Calculations on YMoO3 (space group Pnma) (double counting: following, kelvin: 600) with r2SCAN+DMFT at 600 K yield a relative DMFT spectral weight of the magnetic ions at the poorer gap edge (taken as 0 for no gap or a gap set by a wide band) of 77 %. With r2SCAN+DMFT at 600 K with a fixed double counting, we obtain for Fe₃GaGe₂ (space group P6/mmm, #191) (double counting: fixed, kelvin: 600) a relative DMFT spectral weight of the magnetic ions at the poorer gap edge (taken as 0 for no gap or a gap set by a wide band) of 0.00 %. Calculations on L21 Co₂TaGa (double counting: fixed, kelvin: 600) with r2SCAN+DMFT at 600 K with a fixed double counting yield a relative DMFT spectral weight of the magnetic ions at the poorer gap edge (taken as 0 for no gap or a gap set by a wide band) of 0.00 %. Calculations on Ca₄CoO₆ (space group R3̄c, #167) (double counting: following, kelvin: 600) with r2SCAN+DMFT at 600 K yield a relative DMFT spectral weight of the magnetic ions at the poorer gap edge (taken as 0 for no gap or a gap set by a wide band) of 73 %. With r2SCAN+DMFT at 600 K with a fixed double counting, we obtain for Ni₃Cu (space group I4/mmm, #139) (double counting: fixed, kelvin: 600) a relative DMFT spectral weight of the magnetic ions at the poorer gap edge (taken as 0 for no gap or a gap set by a wide band) of 0.00 %. With r2SCAN+DMFT at 600 K with a fixed double counting, we obtain for Cu₃Ru₄O₁₂ (space group Im3̄, #204) (double counting: fixed, kelvin: 600) a relative DMFT spectral weight of the magnetic ions at the poorer gap edge (taken as 0 for no gap or a gap set by a wide band) of 0.00 %. Calculations on Sc₃Mn₄Ge₄ (space group Immm, #71) (double counting: fixed, kelvin: 600) with r2SCAN+DMFT at 600 K with a fixed double counting yield a relative DMFT spectral weight of the magnetic ions at the poorer gap edge (taken as 0 for no gap or a gap set by a wide band) of 0.00 %. With r2SCAN+DMFT at 600 K, we obtain for In2Ir2O7 (space group Fd-3m) (double counting: following, kelvin: 600) a relative DMFT spectral weight of the magnetic ions at the poorer gap edge (taken as 0 for no gap or a gap set by a wide band) of 0.00 %.